Q: What does LAK on r2SCAN geometries give for an In atom (bonded to 5 O; 3.17 Å from the defect) at an O vacancy (charge 0; the missing O was bonded to 2 In, 1 Ga and 1 Zn; nearest metals In at 2.0 Å, In at 2.1 Å, Ga at 2.4 Å, Zn at 2.4 Å and In at 3.2 Å) in amorphous InGaZnO4 (remark: such values missed their lab check, which had only other elements; a learned potential made the glass)?
A: The quadrupole coupling C_Q of ¹¹⁵In is -215 MHz.